tetragonal Ba2HfO4 [I4/mmm], point defect N_{O}, growth environment most conducive to this defect, lattice site 4c (0, 0.5, 0) | r2SCAN with HSE06 band edges | energy of defect formation with the Fermi level at the gap centre: 1.17 eV
monoclinic BiMgVO5 [P2_1/c], point defect Cr_{Mg}, under the most favorable growth conditions for the defect | r2SCAN with HSE06 band edges (remark: further charges may be stable) | energy of defect formation with the Fermi level at the gap centre: -0.33 eV
tetragonal ordered Mg0.5Hg0.5Se [P-4m2], point defect Hg_{i}, under the most favorable growth conditions for the defect | r2SCAN+rVV10 with HSE06 band edges (remark: further charges may be stable) | energy of defect formation with the Fermi level at the gap centre: 0.88 eV
monoclinic tin(II) monofluorophosphate [P2_1/c], point defect F_{i}, under the most favorable growth conditions for the defect | r2SCAN+rVV10 with HSE06 band edges | energy of defect formation with the Fermi level at the gap centre: 0.82 eV
clinopyroxene ZnSiO3 [C2/c], N on O's site, site 8f at 0.14 0.47 0.47, in the growth that favours it most | r2SCAN with HSE06 band edges | energy of defect formation with the Fermi level at the gap centre: 2.24 eV
PdP2 [C2/c], N on P's site, in the growth that favours it most | r2SCAN with HSE06 band edges | energy of defect formation with the Fermi level at the gap centre: 2.14 eV
SrCaSe2 [P4/nmm], N on Se's site, site 2c at 0.25 0.25 0.87, in the growth that favours it most | r2SCAN+rVV10 with HSE06 band edges (remark: further charges may be stable) | energy of defect formation with the Fermi level at the gap centre: 1.84 eV
orthorhombic Cd2ZnS3 [Imm2], point defect Ni_{Zn}, under the most favorable growth conditions for the defect | r2SCAN with HSE06 band edges | energy of defect formation with the Fermi level at the gap centre: 0.43 eV
monoclinic Ge2SiAs3 [C2/m], point defect P_{As}, 4i, frac. coords. 0.04 0 0.33, growth conditions minimizing the defect's E_form | r2SCAN+rVV10 with HSE06 band edges | energy of defect formation with the Fermi level at the gap centre: 0.11 eV
monoclinic NaY(PO4)F [C2/m], point defect S_{F}, under the most favorable growth conditions for the defect | r2SCAN with HSE06 band edges (remark: further charges may be stable) | energy of defect formation with the Fermi level at the gap centre: 2.59 eV
RbSmMo2O8 [Pbcn], Mo on Sm's site, in the growth that favours it most | r2SCAN with HSE06 band edges | energy of defect formation with the Fermi level at the gap centre: 0.83 eV
cubic Li2MgSi [P-43m], point defect Al_{Mg}, growth environment most conducive to this defect, lattice site 3c (0, 0.5, 0.5) | r2SCAN with HSE06 band edges | energy of defect formation with the Fermi level at the gap centre: 0.32 eV
Pb₂SmAl₃O₈ [Pn-3m], Pb antisite on the Sm site, at the chemical potential limit most favorable to the defect | r2SCAN with HSE06 band edges (remark: The perfect crystal gains by a distortion that a defect or a carrier set off in another calculation, so it is probably unstable at 0 K, and these numbers are for the undistorted form) | energy of defect formation with the Fermi level at the gap centre: 0.42 eV
orthorhombic copper zinc silicon sulfide [Pmn2_1], point defect P_{Si}, under the most favorable growth conditions for the defect | r2SCAN with HSE06 band edges | energy of defect formation with the Fermi level at the gap centre: 1.41 eV
tetragonal Ba4TiSb4 [P4_2/nmc], point defect Sn_{Sb}, under the most favorable growth conditions for the defect | r2SCAN+rVV10 with HSE06 band edges | energy of defect formation with the Fermi level at the gap centre: 1.38 eV
monoclinic C2H4K2N2O5 [P2_1/c], point defect V_{O}, defect on 4e at 0.27, 0.54, 0.21, at the chemical potentials of the phases the host would decompose to | r2SCAN+rVV10 with HSE06 band edges (remark: Its formation energy is below zero at every Fermi level, so either the crystal takes up this defect in bulk, or a competing phase that would limit it isn't listed) | energy of defect formation with the Fermi level at the gap centre: -1.17 eV
tetragonal thorium nitride bromide [P4/nmm], point defect S_{N}, under the most favorable growth conditions for the defect | r2SCAN+rVV10 with HSE06 band edges | energy of defect formation with the Fermi level at the gap centre: 0.92 eV
Ge2ON2 [Cmc21], Ni on Ge's site, in equilibrium with the phases into which the crystal would decompose | r2SCAN with HSE06 band edges | energy of defect formation with the Fermi level at the gap centre: 4.00 eV
defect-spinel aluminium sulfide, point defect Mg_{Al}, 8e site, x = 0, y = 0.25, z = 0.2, in the growth limit that most favours the defect | r2SCAN with HSE06 band edges (remark: further charges may be stable) | energy of defect formation with the Fermi level at the gap centre: 0.16 eV
monoclinic sodium ditellurite [C2/c], point defect V_{Te}, Wyckoff site 8f, x = 0.06, y = 0.5, z = 0.18, optimal growth conditions for forming this defect | r2SCAN with HSE06 band edges | energy of defect formation with the Fermi level at the gap centre: 1.34 eV
thortveitite (scandium disilicate), point defect Co_{Sc}, under the most favorable growth conditions for the defect | r2SCAN with HSE06 band edges | energy of defect formation with the Fermi level at the gap centre: 0.80 eV
tetragonal Mg2CdZnO4 [I-42m], point defect In_{Cd}, under the most favorable growth conditions for the defect | r2SCAN with HSE06 band edges (remark: further charges may be stable) | energy of defect formation with the Fermi level at the gap centre: -0.78 eV
Ga2SiSe [I-42d], Se vacancy, in the growth that favours it most | r2SCAN with HSE06 band edges (remark: further charges may be stable) | energy of defect formation with the Fermi level at the gap centre: 2.19 eV
hexagonal cadmium telluride, point defect H_{i}, under the most favorable growth conditions for the defect | r2SCAN+rVV10 with HSE06 band edges | energy of defect formation with the Fermi level at the gap centre: 1.92 eV